| formula | symmetry | measured | theory | result |
|---|---|---|---|---|
| palladium | - | shear modulus = 48.3 GPa, Young's modulus = 124 GPa (298 K), C11 = 224 GPa (single crystal, 298 K), C12 = 173 GPa (fcc), C44 = 71.7 GPa (single crystal, 300 K, adiabatic) | PET-MAD-S 1.6 (machine-learned potential) | G$_H$ 39.28 GPa; Hill Young's modulus E$_H$ 109.6 GPa; C$_{11}$ 199.1 GPa; C$_{12}$ 161.7 GPa; C$_{44}$ 64.26 GPa |
| tetragonal Li$_4$PbSe$_2$I$_2$ | P4/mmm, No. 123 | - | DFT (PBE) | G$_H$ 11.22 GPa; Hill Young's modulus E$_H$ 28.90 GPa; C$_{11}$ 40.73 GPa; C$_{12}$ 17.36 GPa |
| W2MoSi6 | I4/mmm | - | PET-OMat-S (machine-learned potential) | G$_H$ 161.2 GPa; Hill Young's modulus E$_H$ 385.6 GPa; C$_{11}$ 374.4 GPa; C$_{12}$ 139.7 GPa; C$_{13}$ 100.7 GPa; C$_{33}$ 475.5 GPa |
| cubic Al$_4$AsP$_3$ | P$\bar{4}$3m, No. 215 | - | PET-OMAD-S+D3(BJ) (machine-learned potential) | G$_H$ 39.99 GPa; Hill Young's modulus E$_H$ 103.4 GPa; maximum zone-centre vibrational frequency of the computational cell 433.9 cm-1; AlAs–AlP mixing energy (F$\bar{4}$3m endmembers as reference) 3.479 meV per atom; isotropic Poisson ratio (VRH) 0.292; Vickers hardness predicted by an empirical model 6.039 GPa |